| formula | system | method | remark | result |
|---|---|---|---|---|
| SiO2-doped Nb2O5 glass (11.3 mol% SiO2) | - | r2SCAN+rVV10 | a learned potential made the glass | mean Born charge (Nb) 6.22 e; mean Born charge (O) -2.48 e; mean Born charge (Si) 4.49 e |
| La40O60 glass | Fe_La | HSE06 | this method failed its lab check; a learned potential made the glass | standard deviation over sites of the transition level above valence band (+1/0) 0.20 eV; standard deviation over sites of the transition level above valence band (0/-1) 0.16 eV; standard deviation over sites of the transition level above valence band (-1/-2) 0.18 eV |
| glassy Nb30Cu20Ni20Ti15Zr15 | - | r2SCAN | a learned potential made the glass | Kubo-Greenwood resistivity at 300 K 152 μΩ cm |
| S60Sb22Ge18 glass | - | HSE06 | a learned potential made the glass | computed gap without tail states 2.566 eV |
| Zr0.53Hf0.4La0.07O0.79N0.79 glass | - | r2SCAN+rVV10 | a learned potential made the glass; this method failed its lab check; its conductivities tend to be low | Allen-Feldman thermal conductivity at 300 K 0.859 W/(m K); thermal diffusivity at 300 K 0.357 mm²/s |
| Zr0.53Hf0.47O2 glass | - | r2SCAN+rVV10 | a learned potential made the glass | density 7.36 g/cm³ |
| amorphous Hf2Si2O5N2 | interstitial C, mean over sites | HSE06 | this method failed its lab check in oxides; a learned potential made the glass | transition level above valence band (0/-2) 2.70 eV; transition level below conduction band (0/-2) 1.69 eV; transition level above valence band (+2/-2) 2.49 eV; transition level below conduction band (+2/-2) 1.90 eV |
| HfO2-ZrO2-Y2O3-TiO2 glass (molar ratio 54.3:30.9:6.4:8.5) | - | r2SCAN+rVV10 | a learned potential made the glass; this method failed its lab check; its conductivities tend to be low | Allen-Feldman thermal conductivity (100 K) 0.416 W/(m K); Allen-Feldman thermal conductivity (150 K) 0.590 W/(m K); Allen-Feldman thermal conductivity (200 K) 0.720 W/(m K); Allen-Feldman thermal conductivity (250 K) 0.814 W/(m K); Allen-Feldman thermal conductivity (400 K) 0.963 W/(m K); Allen-Feldman thermal conductivity (500 K) 1.01 W/(m K) |